Cs2Ca2AsSb [P4mm] | DFT-r2SCAN | atomic volume 40.5 Å³/atom